## hydroxylated (0001) slab of wurtzite ZnO (bridging OH: 5.6 nm⁻²), surface Zn atom (bonded to 3 O, and to N of the adsorbate; 1.2 Å below the adsorbate-free surface's top heavy atom) beside the adsorbed product of the step O-H* + SnMe(NMe2)3 → O-SnMe(NMe2)2* + HNMe2, areal coverage of 0.92 per square nanometer
r²SCAN ΔSCF on r²SCAN+rVV10 geometries results
remark: its lab check passed, but had no case like this; the slab has an unscreened polarization field; the slab's own field lowers the top's lines by roughly 0.2 eV against the substrate's; the product may have lower forms
binding energy offset of the zinc 2p3/2 photoemission peak from the substrate's own peak: 0.09 eV
Zn 2p3/2 XPS shift due to initial-state effects, measured from the substrate's own peak: 0.08 eV